PBEsol on HSE06 geometries predicts that the Sn$_\text{Ga}$-C$_\text{O}$ complex in β-gallia (charge 0, spin 1/2, on the Ga site with 6 O at a mean 2.00 Å and the O site with 3 Ga at a mean 1.87 Å, about Cs symmetry, nucleus: Sn with 1 C at 2.01 Å and 5 O at 2.05 to 2.18 Å, part of the defect, 2.01 Å from the atom with the most spin) (remark: this charge is never the stable one) has a net spin on the atom (in its Voronoi cell) of 0.010 electrons.